Calculated properties

compound & symmetry & system & theory & remark & result & experiment \\
\hline
Zn$_3$Au$_2$ & P-3m1, No. 164 & - & DFT-HSE06 & doubtful: it includes the strain energy of another functional's geometry & heat of formation -0.21 eV per atom & - \\
L12 Rh$_3$V & - & - & DFT-PBEsol & - & unit-cell parameter a 3.755 Å & a = 3.784 Å (γ′, Cu3Au type) \\
LaRh2CoGa4 & R-3m & neutral Rh interstitial, 32-atom cell & DFT-r2SCAN & - & N(E) within ~0.4 eV of E$_F$ 0.485 states/eV per atom & - \\
In$_3$Pd$_{12}$Co & P4/mmm, No. 123 & neutral Pd monovacancy (site 5 of 5), pure-element reservoirs, 32-atom supercell & MACE-MPA-0 (machine-learned potential) & - & energy of formation 1.03 eV & - \\
Sc$_4$AsSb$_3$ & Cmmm, No. 65 & neutral H at an interstitial site, 32 atoms per supercell & HSE03 & doubtful: the average over energy may be far from the value at the Fermi level itself, and can even change the other way & N(E) within ~0.4 eV of E$_F$ 0.151 states/eV per atom & - \\
CuPt$_3$Ca$_2$ & R-3m, No. 166 & - & SCAN+rVV10 & - & volume 17.4 A^3/atom & - \\
YAl & Pm-3m & (110) surface, 5.0 Å film & HSEsol & - & calculated VBM–CBM gap 0.00 eV & - \\
triniobium octabromide & - & 2D sheet & SOGGA & doubtful: the average over energy may be far from the value at the Fermi level itself, and can even change the other way & N(E) within ~0.4 eV of E$_F$ 0.259 states/eV per atom & - \\
TlSbSe$_2$ & P1, No. 1 & - & DFT-PBEsol & - & unit-cell parameter a 4.087 Å; length of lattice vector b 8.996 Å; unit-cell parameter c 12.48 Å & - \\
Al$_5$InP$_6$ & C222, No. 21 & neutral P monovacancy (next to 4 Al), pure-element reservoirs, 24-atom supercell & revTPSS & doubtful: it includes the strain energy of another functional's geometry & energy of formation 4.18 eV & - \\
MoW$_3$Se$_7$Te & Pm, No. 6 & neutral Te-on-Se antisite (site 4 of 7), pure-element reservoirs, 24-atom supercell & HSE06+D3(BJ) & doubtful: it includes the strain energy of another functional's geometry & energy of formation 0.67 eV & - \\
Ga$_2$PdPtCa & P4/nmm, No. 129 & neutral Ga monovacancy (5-fold site), 30 atoms per supercell & r²SCAN+D3(BJ) & - & N(E) within ~0.4 eV of E$_F$ 0.403 states/eV per atom & - \\
Sn$_2$Pd$_6$Si & - & (10-10)-oriented film, roughly 12 angstroms thick, using the ordered phase's crystallographic axes & DFT-HSE06 & - & calculated VBM–CBM gap 0.00 eV & - \\
CoRuMoTi$_3$ & P4mm, No. 99 & neutral Co-on-Ru antisite, 24 atoms per supercell & PBEsol+DMFT & - & largest local d moment surviving at long times in the paramagnet 0.280 Bohr magnetons; maximum equal-time d-shell moment 1.755 Bohr magnetons & - \\
Mo$_2$S$_2$SeTe & - & 2D sheet & DFT-r2SCAN & - & calculated largest energy gap near the Fermi level 1.500 eV; calculated highest occupied to lowest unoccupied eigenvalue gap 1.500 eV & - \\
nickel(II) aluminate & I4$_1$/amd, No. 141 & Hf substitutional on Ni, 1-in-4 replacement & DFT-r2SCAN & - & spin polarization ratio near the Fermi energy -99.90 %; total spin moment m$_s$ of the cell 4 Bohr magnetons & - \\
CuSr$_2$Ba & - & (11-20)-oriented film, roughly 9 angstroms thick, using the ordered phase's crystallographic axes, outermost barium atoms replaced by europium & DFT-r2SCAN & - & workfunction 2.76 eV & - \\
PbAgTeF & P4/nmm, No. 129 & - & DFT-HSE06 & - & unit-cell parameter a 4.279 Å; unit-cell parameter c 9.941 Å; crystallographic density D$_x$ 8.423 g/cm3; mean NN distance 2.746 Å; avg. distance from Ag to its 8 NNs 2.966 Å & - \\
AuNi$_2$Ta & Fmmm, No. 69 & - & SevenNet-0 (machine-learned potential) & - & polycrystalline shear modulus in the Voigt-Reuss-Hill approximation 57.04 GPa; polycrystalline Young's modulus (Hill) 158.2 GPa; ν$_H$ 0.387; polycrystalline longitudinal sound velocity 4.602 km s⁻¹; aggregate shear-wave velocity V$_S$ 1.975 km s⁻¹; θ$_D$^el 275.3 K & - \\
AlPrH$_6$ (11-20) & R-3m, No. 166 & 12.6 Å thin film & DFT-HSE06 & - & calculated VBM–CBM gap 3.15 eV & - \\
Zr$_2$HfAl$_4$C$_6$ & R3m, No. 160 & In substitutional on Al (site 2 of 4), 1-in-16 replacement & r²SCAN+SOC & doubtful: it includes the strain energy of another functional's geometry & ΔE$_{sub}$ 2.26 eV & - \\
Y2HfIr3 & P4/mmm & Pt substituting for Ir (12-fold site), 1 in 27 & HSEsol & doubtful & N(E) within ~0.4 eV of E$_F$ 0.281 states/eV per atom & - \\
Ga$_3$Mg & Pm-3m, No. 221 & neutral Ga monovacancy, 32-atom supercell, Ga-rich conditions & DFT-PBEsol & - & energy of formation 0.48 eV & - \\
Co$_3$CaB$_2$ & P6/mmm, No. 191 & neutral C at an interstitial site, pure-element reservoirs, 36-atom supercell & DFT-PBEsol & - & energy of formation 1.73 eV & - \\